With HSE06, we obtain for InSbS (C2/m) a computed bandgap energy of 1.4 eV. Calculations on InAuSe2 (Cc) with r²SCAN yield a B0 of 20 GPa. Calculations on Al2BiS4 (P4/nnc) with HSE06 with spin-orbit coupling where it matters, at 300 K yield an electron density-of-states effective mass (HSE06) of 3.79 m₀. Calculations on Na8Si7O18 (R-3c) with r²SCAN (remark: without LO-TO splitting) yield a highest optical phonon frequency at Γ of 1150 1/cm. With r²SCAN, we obtain for Zn5Ir3 (Cmmm) a B0 of 194 GPa. With r²SCAN, we obtain for ZnAl2GeN4 (I-42m) a BTE-calculated LTC along the a axis at room temperature using r2SCAN of 81.78 W/m·K, a lattice thermal cond. κ_latt ∥ b (T = 300 K, r2SCAN, Boltzmann eq.) of 81.78 W/m·K, a lattice thermal conductivity along the c axis at room temperature (BTE, r2SCAN) of 73.56 W/m·K, a phonon mean free path at 50% cumulative lattice thermal conductivity at room temperature (BTE, r2SCAN) of 333.9 nm, an isotopically pure average lattice thermal conductivity at room temperature (r2SCAN, BTE) of 86.57 W/m·K and a fractional four-phonon contribution to the inverse lifetime of heat-carrying phonons at room temperature from Boltzmann transport theory at the r2SCAN level of 3.0 %. Calculations on CuTaO3 (R-3c) with r2SCANh yield a heat of formation of -2.3 eV atom⁻¹. Calculations on strontium metaniobate (SrNb2O6) (P21/c) with HSE06 yield a magnetic moment per atom of 0.0 μB/atom. With r2SCAN+U, we obtain for CrSr2O3Cl (P4/nmm) a computed lowest direct bandgap of 2.59 eV. Calculations on Bi2Sr (P21/m) with r2SCAN+rVV10 yield a B0 of 33 GPa. With r²SCAN, we obtain for HfSr2O4 (P42/ncm) a D_calc of 6.51 g/cc, an energy relative to competing phases of 11 meV per atom and a cohesive energy Ec of 6.49 eV atom⁻¹. With r2SCAN+rVV10, we obtain for GaCdSbTe (Pca21) a heat of formation of -0.3 eV atom⁻¹. Calculations on Rh3Te4(20-1) (C2/m) with r2SCAN+rVV10 yield a specific surface energy of 0.5 J m-2. Calculations on SrCaCrP2O8 (P-1) with r2SCAN+U yield a B0 of 77 GPa. Calculations on ilmenite sodium antimonate with optB86b-vdW yield a computed bandgap energy of 2.8 eV. In the lab, it shows a band gap of 3.6 eV (ilmenite). With r²SCAN, we obtain for ZrFeSbO6 (P21/c) a V/N of 11 A^3/atom. Calculations on ScLiSi2O6 clinopyroxene (C2/c) with HSE06 (remark: without LO-TO splitting) yield a highest optical phonon frequency at Γ of 1094 1/cm. Calculations on the (10-14) surface of Li2Ga7 (R3m) with r²SCAN (remark: may be polar) yield a specific surface energy of 0.9 J m-2. With r2SCAN+rVV10, we obtain for IrTl3Cl6 (P21/c) a magnetic moment per atom of 0.0 μB/atom. Calculations on W5Ta6Ti (Immm) with Ziman's formula (on r2SCAN's electron-phonon coupling, with PBEsol's spin-orbit correction) yield a r2SCAN phonon-limited temperature coefficient of resistivity α at room temperature with any correction for spin-orbit coupling of 0.362 % per K. With r²SCAN, we obtain for stannite Cu2CdSiTe4 (I-42m) a LTC in the direction of easiest heat flow at room temperature from the phonon Boltzmann equation at the r2SCAN level of 5.32 W/m·K and a r2SCAN gain in phonon thermal conductivity at room temperature with all elements monoisotopic of 1.7 %. Calculations on Sr5Ta4O15 (P-3m1) with r2SCAN with the gap of HSE06, with independent particles yield a maximum principal long-wavelength index of refraction of 2.05 and an effective single-oscillator energy of 9.2 eV. With r2SCAN+rVV10, we obtain for Tb4Se5 (I4/m) a D_calc of 7.32 g/cc, an energy relative to competing phases of 7 meV per atom and a total DOS at the Fermi energy of 0.32 per eV per atom. Calculations on TlBe2Zr2(100) (P4/mbm) with r²SCAN yield a specific surface energy of 2.0 J m-2. Calculations on LaCuOTe (P4/nmm) with an optimally tuned hybrid (PBE-based, with a spin-orbit correction) yield a computed difference between the minimum direct gap and the fundamental gap with the optimally tuned hybrid functional of 0.00 eV. With r2SCAN+U, we obtain for Mn3Cu3O8 (P43212) a D_calc of 5.61 g/cc and an energy relative to competing phases of 9 meV per atom. With DD-RSH-CAM with spin-orbit coupling, we obtain for delafossite CuAlO2 (R-3m) a computed DD-RSH-CAM Eg(min. direct) − Eg(fundamental) of 0.89 eV. Calculations on Al2TeSe2 (I41md) with r2SCAN+rVV10 yield a B0 of 28 GPa. Calculations on Mn2BaO4 (Pbcn) with r2SCAN+U yield a largest atom-resolved magnetic moment of 3.23 μB, a μ_0M_s of 0.00 T and an energy by which FM order is favored over the best competing order of -76 meV per magnetic atom. With r2SCANh, we obtain for Ba2Cu2O3 (C2/m) a heat of formation of -1.9 eV atom⁻¹. Calculations on AlTa3C2(10-10) (P63/mmc) with r2SCAN+rVV10 yield a workfunction of 3.9 eV. With HSE06, we obtain for monoclinic strontium orthosilicate a computed lowest direct bandgap of 6.34 eV, a D_calc of 4.51 g/cc and an energy relative to competing phases of -51 meV per atom. When Sr2SiO4 (phase not stated) is measured, the density is 4.5 g/cm³.